Task: estimate the optB88-vdW result for the (110) surface plane of beta-PtAl (19.7 Å thick film).
Answer: density of electronic states g(E) within roughly 0.2 eV on either side of the Fermi level 0.346 states/eV per atom

Task: estimate the r2SCAN result for Ru5Rh (C2/m).
Answer: density of electronic states g(E) within roughly 0.2 eV on either side of the Fermi level 0.994 states/eV per atom

Q: What does PBE give for the (100) surface plane of Hf5NbN6 (C2/m) (9.5 Å thick film)?
A: The density of electronic states g(E) within roughly 0.2 eV on either side of the Fermi level is 0.500 states/eV per atom.

Q: What does PBE give for the (11-20) surface plane of ZnSnBi2 (R3m) (7.0 Å thick film)?
A: The density of electronic states g(E) within roughly 0.2 eV on either side of the Fermi level is 0.611 states/eV per atom.

Task: estimate the PBEsol result for the (001) surface plane of ordered W0.5Mo0.5Si2 (I4_1/amd) (15.6 Å thick film).
Answer: density of electronic states g(E) within roughly 0.2 eV on either side of the Fermi level 0.316 states/eV per atom

Task: estimate the LDA result for the (100) surface of α-ZrSi (Pnma) (3.5 Å film).
Answer: density of electronic states g(E) within roughly 0.2 eV on either side of the Fermi level 0.885 states/eV per atom

Q: What does r2SCAN give for the (010) surface of CoNiGeSi (Pmn21) (10.5 Å film)?
A: The density of electronic states g(E) within roughly 0.2 eV on either side of the Fermi level is 0.728 states/eV per atom.

Q: What does r2SCAN give for the (100) surface of TiMoC (I-4m2) (6.3 Å film)?
A: The density of electronic states g(E) within roughly 0.2 eV on either side of the Fermi level is 0.683 states/eV per atom.

Q: What does optB88-vdW give for the (11-20) surface plane of Ir2GaPb (P-6m2) (5.9 Å thick film)?
A: The density of electronic states g(E) within roughly 0.2 eV on either side of the Fermi level is 1.077 states/eV per atom.

Q: What does r2SCAN give for the (001) surface plane of MnAu2 (I4/mmm) (4.3 Å thick film)?
A: The density of electronic states g(E) within roughly 0.2 eV on either side of the Fermi level is 0.277 states/eV per atom, the spin polarisation in the vicinity of the Fermi level is 8.31 % and the maximum spin magnetic moment on a single atom is 4.295 Bohr magnetons.

Task: estimate the LDA result for a (111) film of La3Mg (about 9 Å thick, with Pt for the outermost La).
Answer: density of electronic states g(E) within roughly 0.2 eV on either side of the Fermi level 0.662 states/eV per atom

Task: estimate the r2SCAN result for the (110) surface plane of marcasite iron ditelluride (11.9 Å thick film) (remark: doubtful).
Answer: density of electronic states g(E) within roughly 0.2 eV on either side of the Fermi level 0.724 states/eV per atom